{"formula": "WMn₄Al", "sg": "No. 216", "case": "rhenium dopant on a manganese site, 1 in every 16 substituted", "xc": "MS-PBEl", "remark": "doubtful: it includes the strain energy of another functional's geometry", "substitution energy E_sub [eV]": 0.09}